formula	system	functional	remark	binding energy (positive if bound) relative to a free H atom and a free OH radical (charge +2 before and after) [eV]	binding energy (positive if bound) relative to a free H atom and a free OH radical (Fermi level at the VBM of 4H-SiC) [eV]
regular C-C bond with added H and OH near the interface of SiO2 on the polar faces of 4H-SiC (model 4)	at a depth of 1.1 Å in 4H-SiC, measured from interface 1 between its Si face (0001) and SiO2	HSE06	one site in one model; the defect moves or rebonds away from this site; a lower structure may be missing; a nearby site is lower; a lower state of another sort isn't counted; not checked against measurements	4.71	4.71